GGA-PBEsol predicts that tetragonal Cd2Au2ScY (P4/mmm) (biaxially strained by -1.5% in the (110) plane) has a V/N of 20 Å³/atom.

r²SCAN gives tetragonal HgPdCs2Br6 (I4/mmm) a V/N of 35 Å³/atom.